DFT results

Crystal & Space group & System & Method & Frequency below which phonons contribute 50% of κ$_{L}$ [cm^-1] & Frequency below which phonons contribute 90% of κ$_{L}$ [cm^-1] \\
\hline
K$_{2}$NaAlO$_{3}$ & Cmme & at T = 600 K & r2SCAN & 78 & 419 \\
PdSeO3 & C2/m & at 300 K & r2SCAN+rVV10 & 50 & 207 \\
MgMnVS$_{4}$ & Imm2 & at T = 300 K & r2SCAN & 51 & 134 \\
Sr$_{2}$GeAsN & P2$_{1}$/m & at T = 600 K & r2SCAN & 47 & 138 \\
Ba2SrI6 & P-62m & at 300 K & r2SCAN+rVV10 & 29 & 85 \\
La$_{4}$N$_{2}$Se$_{3}$ & C2/c & at T = 600 K & r2SCAN+rVV10 & 44 & 152 \\
ZnGaAlO$_{4}$ & Imma & at T = 600 K & r2SCAN & 83 & 259 \\
CrSiF6 & P-1 & at 300 K & r2SCAN+U & 65 & 339 \\
NaSr4B3N6 & Im-3m & at 300 K & r2SCAN & 69 & 159 \\
EuCdB5O10 & P21/c & at 600 K & r2SCAN & 54 & 553 \\
SrZr(BO$_{3}$)$_{2}$ & R$\bar{3}$ & at T = 600 K & r2SCAN & 66 & 220 \\
iron(III) iodate (Fe(IO$_{3}$)$_{3}$) & P6$_{3}$ & at T = 600 K & r2SCAN & 32 & 125 \\
4H-zinc sulfide & - & at T = 300 K & r2SCAN & 51 & 101 \\
La$_{3}$CuSnS$_{7}$ & P6$_{3}$ & at T = 600 K & r2SCAN & 35 & 74 \\
TiTaC$_{2}$ & P4/mmm & at T = 600 K & r2SCAN & 104 & 284 \\
RhTeCl & C2/m & at T = 300 K & r2SCAN+rVV10 & 56 & 100 \\
MnVF$_{4}$ & Cmmm & at T = 300 K & r2SCAN+U & 90 & 205 \\
1T-zirconium ditelluride & - & at T = 600 K & r2SCAN+rVV10 & 44 & 111 \\
CaLaAgTe$_{3}$ & P2$_{1}$/m & at T = 300 K & r2SCAN+rVV10 & 32 & 102 \\
alpha-zirconium oxide phosphate & - & at T = 300 K & r2SCAN & 68 & 160 \\
Zn3MoN4 & Pmn21 & at 300 K & r2SCAN & 63 & 139 \\
ScWN$_{3}$ & P2$_{1}$/m & at T = 600 K & r2SCAN & 72 & 307 \\
Zr$_{5}$Te$_{6}$ & P$\bar{3}$m1 & at T = 300 K & r2SCAN+rVV10 & 28 & 100 \\
alpha-SrGe(PO$_{4}$)$_{2}$ & - & at T = 300 K & r2SCAN & 61 & 300 \\
BaB$_{2}$S$_{6}$ & Cmce & at T = 600 K & r2SCAN & 56 & 289 \\
MnAlSi & I4mm & at 300 K & r2SCAN & 190 & 326 \\
Ca$_{4}$Mn$_{2}$O$_{7}$ & Cmce & at T = 300 K & r2SCAN+U & 58 & 308 \\
Mn2InTaO6 & R3 & at 300 K & r2SCAN+U & 54 & 145 \\
NaNbSeS & P6$_{3}$mc & at T = 300 K & r2SCAN & 92 & 147 \\
NiCrTiS4 & Imma & at 300 K & r2SCAN & 54 & 145 \\
Ba$_{2}$YSe$_{3}$ & C2/m & at T = 300 K & r2SCAN+rVV10 & 47 & 92 \\
Cu3MnSe4 & I-42m & at 300 K & r2SCAN & 32 & 76 \\